Calculated properties

Task: estimate the r2SCAN meta-GGA result for P-site As in the core of the 30° P-core Shockley partial in indium phosphide (F-43m) (Burgers vector 1/6⟨112⟩, line along ⟨110⟩, glide plane (111), core structure: glide set, with its core atoms paired along the line, one defect per 16.7 Å of line).
Answer: shortest bond length of As at the dislocation core in the 0 charge state 2.65 Å, q_Löwdin(As) at the dislocation core, defect charge q = 0 -0.28 e, distance r from the core center, most stable site, charge state 0 3.7 Å and percentage excess in Voronoi volume, in the pristine core, at its preferred site in charge state 0 5.9 %

Task: estimate the r2SCAN meta-GGA result for Ga-site As in the core of the 30° Ga-core Shockley partial in gallium phosphide (F-43m) (Burgers vector 1/6⟨112⟩, line along ⟨110⟩, glide plane (111), core structure: glide set, with its core atoms paired along the line, one defect per 15.4 Å of line).
Answer: shortest bond length of As at the dislocation core in the +2 charge state 2.31 Å, q_Löwdin(As) at the dislocation core, defect charge q = +2 0.28 e, distance r from the core center, most stable site, charge state +2 0.8 Å and percentage excess in Voronoi volume, in the pristine core, at its preferred site in charge state +2 1.2 %

Task: estimate the r2SCAN meta-GGA result for As replacing Si at the C-core Frank partial of vacancy type in silicon carbide (P6_3mc) (4H polytype, b = 1/4[0001], u = ⟨11-20⟩, stacking-fault plane (0001), lowest-energy core model found, linear defect density 1 per 12.3 Å).
Answer: shortest interatomic distance from As in the bulk crystal (charge state +1) 1.92 Å and q_Löwdin(As), bulk, defect charge +1 1.20 e